GFN1-xTB (tight binding) gives Sn₂Si₄CGe₅ (space group R3, rhombohedral) a bulk modulus of 75 GPa.

SOGGA gives Na2CuAs (space group Cmcm) a bulk modulus of 34 GPa.

PET-OMAD-S (machine-learned potential) predicts that HfPd₂Cu (space group Pmmn, orthorhombic) has a bulk modulus of 172 GPa.

PET-OMat-S+D3(BJ) (machine-learned potential) predicts that Rb₅CuBi₂ (space group R3̄m, rhombohedral) has a bulk modulus of 14 GPa.

Stillinger-Weber (force field) gives Cd₄Hg₂Se₅Te (space group Cm, monoclinic) a bulk modulus of 51 GPa.

DFT (PBEsol) predicts that Ni8Cu (space group I4/mmm) has a bulk modulus of 223 GPa.

PET-OMat-S+D3(BJ) (machine-learned potential) gives Hf₂Zr₂SnS₁₀ (space group C2/m, monoclinic) a bulk modulus of 41 GPa.

SevenNet-l3i5 (machine-learned potential) predicts that Mg₂Zr₂PdPt₃ (space group Imm2, orthorhombic) has a bulk modulus of 131 GPa.

MACE-MPA-0 (machine-learned potential) gives MnCu3Te4 (space group P-43m) a bulk modulus of 23 GPa.

PET-MAD-S 1.6 (machine-learned potential) gives Sr₂Pd₃CuZn₄ (space group P4̄m2, tetragonal) a bulk modulus of 71 GPa.

DFT-LDA gives CdSnSb2 (space group I-42d) a bulk modulus of 46 GPa.

DFT (PBEsol) predicts that RuC₂ (space group Pmmn, orthorhombic) has a bulk modulus of 209 GPa.

DFT (PBEsol) gives ordered InTe₀.₄Se₀.₄S₀.₂ (space group R3m, rhombohedral) a bulk modulus of 49 GPa.

DFT-LDA predicts that NaAgAl₂Se₄ (space group I4̄, tetragonal) has a bulk modulus of 51 GPa.

DFT (PBEsol) predicts that Ga₂Al₂NP₃ (space group P3m1, trigonal) has a bulk modulus of 98 GPa.

MACE-MPA-0 (machine-learned potential) predicts that Mn2Fe7Co (space group P1) has a bulk modulus of 148 GPa.